Computed values

Y2AsP [P4/mmm] by SevenNet-0 (machine-learned potential) → E_form -1.57 eV/atom
Rb3KNa2Li2Te4 [Fmm2, no. 42] by SCAN (remark: doubtful: it includes the strain energy of another functional's geometry) → E_form -1.17 eV/atom
Hf2NbSe2Te4 [P3m1] by HSE06+D3(BJ) (remark: doubtful: it includes the strain energy of another functional's geometry) → E_form -0.97 eV/atom
strontium hydride [P63/mmc, no. 194] by HSE06 → E_form -0.55 eV/atom [experimental value: SrH2 (distorted PbCl2 type, Pnma): formation enthalpy = -42.3 kcal/mol]
LaCoZn3 [Pm-3m] by SevenNet-l3i5 (machine-learned potential) → E_form -0.12 eV/atom
HfZr2N2 [Immm, no. 71] by PBEsol → E_form -1.59 eV/atom
dihafnium selenide [P63/mmc, no. 194] by r²SCAN → E_form -0.93 eV/atom
BaSrAu2S2F2 [P4mm, no. 99] by TM (remark: doubtful: it includes the strain energy of another functional's geometry) → E_form -1.98 eV/atom
Sc6Te2S [C2/m] by PBEsol → E_form -1.05 eV/atom
Mg2SnS4 [Fd-3m] by MACE-MPA-0 (machine-learned potential) → E_form -0.95 eV/atom
YTiBr6 [Fm-3m] by SCAN+rVV10 (remark: doubtful: it includes the strain energy of another functional's geometry) → E_form -1.77 eV/atom
MgBi [P63/mmc, no. 194] by PET-MAD-S 1.6 (machine-learned potential) → E_form -0.17 eV/atom